* monoclinic Co2 Ta1 Te3 in P21/m: vdW-DF net magnetization 0.33 μ_B/atom
* hexagonal Al1 Ir1 U1 (10-10) in P-62m, film thickness 5.9 Å: r2SCAN meta-GGA net magnetization 0.86 μ_B/atom
* rhombohedral Cl6 In1 Ti1 Tl2 in R-3: r2SCAN meta-GGA net magnetization 0.10 μ_B/atom
* tetragonal Al4 Mn5 Ta1 (110) in P4/mmm, film thickness 8.4 Å: HSE06 hybrid DFT net magnetization 1.55 μ_B/atom
* tetragonal Co3 Si1 (101) in I4/mcm, film thickness 4.0 Å: PBEsol+SOC net magnetization 0.98 μ_B/atom
* orthorhombic Co1 Fe1 Pt1 (100) in Imm2, film thickness 3.9 Å: DFT (PBEsol) net magnetization 1.77 μ_B/atom
* cubic molybdenum dioxide (311) in Fm-3m, film thickness 8.9 Å: HSE06 hybrid DFT net magnetization 0.67 μ_B/atom
* La3FeAu in C2/m, (010) surface, 3.8 Å film: HISS net magnetization 0.03 μ_B/atom
* triclinic Cl6 Hg1 K2 Mn1 (110) in P-1, film thickness 7.2 Å: HISS (remark: not the ground state) net magnetization 0.50 μ_B/atom
* tetragonal Co2 Fe1 Ni2 Pt3 (110) in P4mm, film thickness 7.6 Å: r2SCAN meta-GGA net magnetization 1.25 μ_B/atom
* tetragonal Fe1 Ir4 Zn1 (101) in P4/mmm, film thickness 10.5 Å: DFT (PBEsol) (remark: not the ground state) net magnetization 0.36 μ_B/atom
* tetragonal Co1 Ni3 Pt1 in I4mm: HSE06 hybrid DFT net magnetization 1.01 μ_B/atom